According to r2SCAN meta-GGA, ZrCu2Al4 [P21/m] has a stiffness coefficient c11 of 159 GPa, a stiffness coefficient c12 of 68.3 GPa, a stiffness coefficient c13 of 84.4 GPa, a stiffness coefficient c22 of 241 GPa, a stiffness coefficient c23 of 61.3 GPa and a stiffness coefficient c33 of 230 GPa.
At the r2SCAN+rVV10 level, C5H15NO7P2 [#2] shows a stiffness coefficient c45 of -1.4 GPa, a stiffness coefficient c46 of -0.8 GPa and a stiffness coefficient c56 of 0.5 GPa.
At the r2SCAN meta-GGA level, BaPd2Zn5 [#71] shows a stiffness coefficient c44 of 17.6 GPa, a stiffness coefficient c55 of 12.5 GPa and a stiffness coefficient c66 of 22.5 GPa.
At the r2SCAN meta-GGA level, La3O3S [R-3] shows a stiffness coefficient c11 of 154 GPa, a stiffness coefficient c12 of 72.6 GPa, a stiffness coefficient c13 of 56.6 GPa, a stiffness coefficient c33 of 133 GPa, a stiffness coefficient c44 of 50.9 GPa and a stiffness coefficient c14 of 0.1 GPa.
At the r2SCAN+U level, BiMnO3 [C2/c] shows a stiffness coefficient c46 of 1.2 GPa.
At the r2SCAN+U level, RhTiF6 [#2] shows a stiffness coefficient c11 of 55.6 GPa, a stiffness coefficient c12 of -5.3 GPa, a stiffness coefficient c13 of 22.9 GPa, a stiffness coefficient c22 of 44.8 GPa, a stiffness coefficient c23 of 22.8 GPa and a stiffness coefficient c33 of 68.5 GPa.
At the r2SCAN meta-GGA level, Ca5CdO6 [#12] shows a stiffness coefficient c46 of 0.0 GPa.
At the r2SCAN+rVV10 level, rhombohedral bismuth triiodide shows a stiffness coefficient c15 of 2.3 GPa.
According to r2SCAN meta-GGA, Ca11Al14O32 [C2] has a stiffness coefficient c44 of 49.1 GPa, a stiffness coefficient c55 of 54.7 GPa, a stiffness coefficient c66 of 49.6 GPa, a stiffness coefficient c15 of 2.8 GPa, a stiffness coefficient c25 of -0.7 GPa and a stiffness coefficient c35 of 0.3 GPa.
At the r2SCAN meta-GGA level, AlRuIrO6 [#163] shows a stiffness coefficient c11 of 446 GPa, a stiffness coefficient c12 of 189 GPa, a stiffness coefficient c13 of 187 GPa, a stiffness coefficient c33 of 298 GPa, a stiffness coefficient c44 of 183 GPa and a stiffness coefficient c15 of 1.3 GPa.
At the r2SCAN+U level, NiFe(PO4)2 [#146] shows a stiffness coefficient c11 of 170 GPa, a stiffness coefficient c12 of 64.9 GPa, a stiffness coefficient c13 of 68.8 GPa, a stiffness coefficient c33 of 187 GPa, a stiffness coefficient c44 of 40.2 GPa and a stiffness coefficient c14 of 0.8 GPa.
According to r2SCAN meta-GGA, Y4Pd3Al [#25] has a stiffness coefficient c11 of 98.3 GPa, a stiffness coefficient c12 of 69.9 GPa, a stiffness coefficient c13 of 58.7 GPa, a stiffness coefficient c22 of 110 GPa, a stiffness coefficient c23 of 71.3 GPa and a stiffness coefficient c33 of 121 GPa.
According to r2SCAN meta-GGA, Y4O4S3 [#38] has a stiffness coefficient c11 of 195 GPa, a stiffness coefficient c12 of 59.5 GPa, a stiffness coefficient c13 of 55.8 GPa, a stiffness coefficient c22 of 217 GPa, a stiffness coefficient c23 of 61.1 GPa and a stiffness coefficient c33 of 159 GPa.
At the r2SCAN+rVV10 level, ordered Sn0.5Ge0.5Te [#62] (remark: elastically unstable) shows a stiffness coefficient c11 of 60.7 GPa, a stiffness coefficient c12 of 11.0 GPa, a stiffness coefficient c13 of 1.0 GPa, a stiffness coefficient c22 of 50.7 GPa, a stiffness coefficient c23 of 21.8 GPa and a stiffness coefficient c33 of 25.9 GPa.
At the r2SCAN meta-GGA level, Ti4IrS8 [C2/m] shows a stiffness coefficient c44 of 61.7 GPa, a stiffness coefficient c55 of 51.0 GPa, a stiffness coefficient c66 of 57.5 GPa, a stiffness coefficient c15 of 2.0 GPa, a stiffness coefficient c25 of -8.5 GPa and a stiffness coefficient c35 of 7.5 GPa.
According to r2SCAN meta-GGA, Ti2PdAu2 [#63] has a stiffness coefficient c44 of 21.6 GPa, a stiffness coefficient c55 of 49.8 GPa and a stiffness coefficient c66 of 54.3 GPa.